Simulation summary

- trigonal MgZnPI [No. 156], external pressure of 8 GPa: PBEsol (remark: doubtful) average electronic part of the relative permittivity 7.791, zero-frequency electronic refractive index (directional average) 2.791